* La3YS6 [P3m1], -1.5% biaxial strain in the (11-20) plane: r2SCAN meta-GGA calculated band gap 2.5 eV
* C5Ti3W2 [#187]: DFT-LDA calculated band gap 0.0 eV
* AlIn3NP3 [#8], +1.2% shear strain between [100] and [010]: HSE06 hybrid DFT calculated band gap 0.5 eV
* ReTa2W2 [#107]: r2SCAN meta-GGA calculated band gap 0.0 eV
* MgCdZn2Te3S [Cm]: HSE06 hybrid DFT calculated band gap 1.9 eV
* GaLaPd2 [#166]: SCAN+rVV10 calculated band gap 0.0 eV
* CaIr2Zr2 [#69]: HSE12s calculated band gap 0.0 eV
* Hf3S8W [#187]: HLE17 calculated band gap 0.0 eV